DD-r2SCANH with spin-orbit coupling gives Tl3BrF2 (Cmcm) a computed band gap of 4.79 eV.